Simulation summary

## tetragonal CuZn6Ga (No. 123)
r2SCAN meta-GGA results
principal EFG component Vzz at the Cu site: -0.69 ×10²¹ V/m²
asymmetry parameter η of the Cu EFG tensor: 0.00
absolute value of eQV_zz/h at the copper nucleus: 3.68 MHz
highest Cu NQR frequency: 1.84 MHz
principal EFG component Vzz at the Ga site: 1.93 ×10²¹ V/m²
asymmetry parameter η of the Ga EFG tensor: 0.00

## tetragonal Ti5In4Al (No. 123)
r2SCAN meta-GGA results
principal EFG component Vzz at the Al site: -2.49 ×10²¹ V/m²
asymmetry parameter η of the Al EFG tensor: 0.05
absolute value of eQV_zz/h at the aluminum nucleus: 8.84 MHz
highest Al NQR frequency: 2.65 MHz

## monoclinic Ta2WTe6 (No. 12)
r2SCAN+rVV10 results
principal EFG component Vzz at the Ta site: -15.9 ×10²¹ V/m²
asymmetry parameter η of the Ta EFG tensor: 0.54
absolute value of eQV_zz/h at the tantalum nucleus: 1222 MHz
highest Ta NQR frequency: 254 MHz
principal EFG component Vzz at the W site: -15.4 ×10²¹ V/m²
asymmetry parameter η of the W EFG tensor: 0.86

## tetragonal Sr2Zn3In4Sn (No. 115)
r2SCAN meta-GGA results
principal EFG component Vzz at the Sr site: 2.07 ×10²¹ V/m²
asymmetry parameter η of the Sr EFG tensor: 0.73
absolute value of eQV_zz/h at the strontium nucleus: 15.3 MHz
highest Sr NQR frequency: 2.43 MHz
principal EFG component Vzz at the Sn site: -9.03 ×10²¹ V/m²
asymmetry parameter η of the Sn EFG tensor: 0.00